* orthorhombic Y₂FeIr₄P₃ (C222), cobalt dopant on an iridium site (site 2 of 3), sublattice concentration 1/12: GGA-PBEsol density of states within about 0.4 eV of the Fermi level 0.439 states/eV per atom, spin polarisation near the Fermi level 9.47 %, net spin moment of the cell 7.124 μB, largest spin moment on one atom 2.210 μB
* A15 Mo₃Al, zinc dopant on an aluminum site, sublattice concentration 1/8: DFT-LDA density of states within about 0.4 eV of the Fermi level 0.435 states/eV per atom
* trigonal Ta₂WSe₄Te₂ (P3m1), neutral selenium vacancy (site 3 of 4), periodic cell with 36 atoms: HSE (remark: doubtful: the cells may differ in a second way, such as a distortion that only some of them made, so their differences needn't come from the stated change) density of states within about 0.4 eV of the Fermi level 0.324 states/eV per atom
* ScAg2O4 (I41/a): r²SCAN density of states within about 0.4 eV of the Fermi level 0.506 states/eV per atom
* monoclinic SrMo₈C₉ (Cc), intermediate defect pair: GGA-PBEsol density of states within about 0.4 eV of the Fermi level 0.472 states/eV per atom
* monoclinic Nb₄MoSi₃ (C2/c), tungsten dopant on a molybdenum site, sublattice concentration 1/4: N12 density of states within about 0.4 eV of the Fermi level 0.599 states/eV per atom
* triclinic In₇N₆As (P1), sulfur dopant on a nitrogen site (site 3 of 6), sublattice concentration 1/12: HSE density of states within about 0.4 eV of the Fermi level 0.062 states/eV per atom
* tetragonal Zr₂IrCo (P4/mmm), niobium dopant on a zirconium site, sublattice concentration 1/16: DFT-LDA (remark: not the ground state) density of states within about 0.4 eV of the Fermi level 1.053 states/eV per atom, spin polarisation near the Fermi level -5.50 %, net spin moment of the cell 6.298 μB, largest spin moment on one atom 0.790 μB
* trigonal Mg₃Ir₂ZnSi₂ (P3m1), cadmium dopant on a magnesium site (next to 4 Ir, 4 Mg and 3 Si), sublattice concentration 1/12: rVV10 density of states within about 0.4 eV of the Fermi level 0.244 states/eV per atom
* VCrMnGe (F-43m), neutral V-on-Ge antisite, 32-atom cell: r²SCAN+rVV10 (remark: doubtful) density of states within about 0.4 eV of the Fermi level 0.485 states/eV per atom, spin polarisation near the Fermi level -78.28 %, net spin moment of the cell 15 μB, largest spin moment on one atom 1.957 μB
* trigonal PdSnF₆ (P3̄1c), bismuth dopant on a palladium site, sublattice concentration 1/6: optB88-vdW density of states within about 0.4 eV of the Fermi level 0.492 states/eV per atom
* orthorhombic YIrGe (Pnma), neutral germanium vacancy, periodic cell with 24 atoms: HSEsol density of states within about 0.4 eV of the Fermi level 0.355 states/eV per atom
* hexagonal La₃IrIn₃Sn₂ (P6̄2m), yttrium dopant on a lanthanum site, 16.7% Y-doped: HSE density of states within about 0.4 eV of the Fermi level 0.264 states/eV per atom
* cubic Hf₃Pt (Pm3̄n): DFT-LDA density of states within about 0.4 eV of the Fermi level 1.067 states/eV per atom
* orthorhombic YPt₂Si (Pnma): GGA-PBEsol density of states within about 0.4 eV of the Fermi level 0.374 states/eV per atom
* Pt5SSe8Te (P3m1): HSE06+D3(BJ) density of states within about 0.4 eV of the Fermi level 0.176 states/eV per atom
* trigonal TiCr₃C₂Si₂ (P3m1): r²SCAN (remark: doubtful) density of states within about 0.4 eV of the Fermi level 0.568 states/eV per atom, spin polarisation near the Fermi level -9.56 %, largest spin moment on one atom 1.805 μB
* Pd5InSe (P4/mmm), S substituting for Se, 1 in 4: HSE density of states within about 0.4 eV of the Fermi level 0.314 states/eV per atom
* Pd3Sn (I4/mmm), neutral Sn vacancy, 32-atom cell: r²SCAN density of states within about 0.4 eV of the Fermi level 0.441 states/eV per atom
* tetragonal Ca₂Ni₃P₄ (P4̄m2), cobalt dopant on a nickel site (site 1 of 3), sublattice concentration 1/12: GGA-PBEsol density of states within about 0.4 eV of the Fermi level 0.519 states/eV per atom
* tetragonal CeIrIn₅ (P4/mmm): r²SCAN density of states within about 0.4 eV of the Fermi level 0.567 states/eV per atom, spin polarisation near the Fermi level 32.36 %, largest spin moment on one atom 0.932 μB
* MgScCuZn (F-43m), neutral Zn-on-Sc antisite, 32-atom cell: HSE density of states within about 0.4 eV of the Fermi level 0.426 states/eV per atom
* tetragonal La₂RuAgC (P4/mmm), magnesium dopant on a silver site, sublattice concentration 1/6: r²SCAN density of states within about 0.4 eV of the Fermi level 0.496 states/eV per atom
* CaYPd5Si2 (P4/mmm), La substituting for Y, 1 in 4: GGA-PBEsol density of states within about 0.4 eV of the Fermi level 0.479 states/eV per atom